Compound  System  Theory  Remark  Result
unsupported 5-cation-layer ZrO<sub>2</sub> (-111) slab cleaved from the monoclinic P21/c phase  with 3 H2O taken up on each face per 44 Å² cell  r²SCAN+rVV10  not checked against measurements; sensitive to the arrangement of H  abs(E<sub>vac</sub>(top face) − E<sub>vac</sub>(bottom face)) 0.00 eV; change in ionization potential relative to the bare film (from the bulk VBM, averaged over both surfaces) -0.95 eV
Ti-substituted HfO<sub>2</sub> (monoclinic, P21/c) with a Ti cation fraction of 12.5%  clamped to the polar phase's (001) plane at -2% biaxial strain, in its own lowest orientation, one quasi-random Hf28Ti4O64 cell  DFT (LDA)  not checked against measurements  mean static relative permittivity at constant strain 18.6; out-of-plane static permittivity at fixed strain, long axis along the film normal and twofold axis in plane 15.3; ε<sub>∞</sub> (mean) 5.33; smallest principal static relative permittivity, strain-clamped 14.9; second-largest principal static permittivity at constant strain 20.0; greatest principal value of the static relative permittivity tensor at zero strain change 20.9
bare TiN(100)  bis(cyclopentadienyl)dihydridomolybdenum adsorbed on a full inhibitor layer of bis(dimethylamino)dimethylsilane (bound by SiMe2(NMe2)2 → SiC4H12N* + C2H6N*; 1.1 per nm²), 1.78 nm² cell  rev-vdW-DF2//r²SCAN+rVV10  not checked against measurements; its electronic state is in doubt  molecular E<sub>ads</sub>, negative for exothermic adsorption -0.59 eV
H<sub>2</sub>S adsorbed on Ru(0001) bearing a monolayer H overlayer in fcc hollows  coverage 0.99 per nm², intact  rev-vdW-DF2  not checked against measurements  binding energy to the surface (negative if bound) -0.18 eV
a-SiO<sub>2</sub> slab with 4.1 surface OH per nm²  reaction O-H* + Ru(C6H6)(chd) → O-Ru(C6H6)(chd·H)* (Ru(C6H6)(chd) = (benzene)(1,3-cyclohexadiene)ruthenium), 1.45 nm² cell  HSE06-D3(BJ)//r²SCAN+rVV10  not checked against measurements; one patch of a glass that a learned potential made; the slab has a lower form  reaction energy from the separated reactants to the adsorbed products -1.33 eV
L12 Tl<sub>3</sub>Y  -  r²SCAN + Boltzmann transport with electron-phonon scattering  this method missed its lab check  phonon-limited electrical resistivity at 295 K 17.2 micro-ohm cm; electron mean free path at 295 K, ρλ/ρ<sub>ph</sub> 6.77 nm
elementary step CH<sub>3</sub>C(O)<sub>2</sub>CHC(CH<sub>3</sub>)O* + O* → CH<sub>3</sub>C(O)<sub>2</sub>CHC(CH<sub>2</sub>)O* + OH* on Mo(110)  -  harmonic transition-state theory on r²SCAN+rVV10//rev-vdW-DF2  the same calculation in rev-vdW-DF2 missed its lab check on barriers; the barrier may be too low, as DFT didn't follow the whole path  log10 of the forward rate coefficient in s⁻¹ per surface site at 200 °C, for unit coverages of the reactants -0.3; log10 of the forward rate coefficient in s⁻¹ per surface site at 300 °C, for unit coverages of the reactants 2.0; log10 of the forward rate coefficient in s⁻¹ per surface site at 400 °C, for unit coverages of the reactants 3.6; 300 °C reverse rate constant per site at unit coverages, log10(k/s⁻¹) 7.3
clean Cu(111) surface  inhibitor layer of hexafluoroacetylacetone (enol) (bound by Hhfac → C5HO2F6* + ½ H2), 1.48 nm² cell  r²SCAN+rVV10  this method missed its lab check on layers' densities and losses  maximum coverage before sites run out or added molecules gain over 0.5 eV less than the first 2.7 molecules per nm²
amorphous InGaZnO_x (In/Ga/Zn molar ratio 2/1/1)  O atom (bonded to 3 In and 1 Ga; 3.07 Å from the defect) at interstitial H (charge -1; as a hydroxyl; nearest metals In at 2.7 Å, In at 2.8 Å, In at 2.9 Å, Ga at 2.9 Å and Ga at 2.9 Å)  HSE06 on r²SCAN geometries  such values missed their lab check; a learned potential made the glass; metals trap two of the electrons, and in HSE06 such forms are almost never as stable as charge +1; includes a lasting rearrangement of the glass  oxygen-17 quadrupolar coupling C_Q -1.97 MHz
conversion of H<sub>3</sub>PO<sub>4</sub> and SiH<sub>3</sub>(OSiH<sub>3</sub>) to P(O)(OH)<sub>2</sub>(OSiH<sub>3</sub>) and SiH<sub>3</sub>(OH) in an aqueous medium  undissociated molecules at 1 mol/L in pure water, no explicit solvent  ωB97M-V/SMD//B3LYP-D4  checked against only a few measurements  reaction free energy at 25 °C 8.7 kJ/mol; electronic energy change of the reaction 6.1 kJ/mol
hydrogenated amorphous silicon nitride (SiN:H) with 20% H (modelled as Si44N62H26)  reaction Si-N + CH3OH → Si-OCH3 + H-N of one molecule with one Si-N bond, at one 1.79 Å bond picked for a low transition state, with the attacked Si bonded to 1 H and 3 N, and the leaving N to 1 H and 2 Si at angles of 119° and 126° to the bond  r²SCAN on r²SCAN+rVV10 geometries  not checked against measurements; the glass is a bond-switching model; includes a lasting rearrangement of the glass  encounter complex energy relative to the infinitely separated molecule and glass 0.16 eV
interstitially incorporated Rh in amorphous SiO<sub>2</sub>  charge +2, mean over cells' lowest sites  DFT (r2SCAN)  this method missed its lab check; a learned potential made the glass  d<sub>NN</sub> of Rh 2.05 Å